{"formula": "α-In2Se3-type monolayer of Al2SSe2 (Se-Al-S-Al-Se from the bottom)", "case": "in a form with sixfold metals and the middle anion off-centre, on the polar form's lattice", "xc": "PBEsol", "remark": "not checked against measurements", "total energy minus that of the polar structure [meV per 5-atom cell]": 130.18}